Simulation summary

Formula	Theory	B-N bond length to the leaving ligand in the reactant [Å]	Total Wiberg-Mayer bond order to the leaving ligand	Relaxed stretching force constant of the bond being broken [N/m]	QTAIM charge of the leaving ligand in the reactant [e]	Electronic dissociation energy with fragments kept at their geometries in the reactant [kJ mol⁻¹]
gas-phase reaction B(NMe2)(OiPr)2 → B(OiPr)2 + NMe2	PBE0-D3(BJ)	1.410	1.19	602	-0.72	512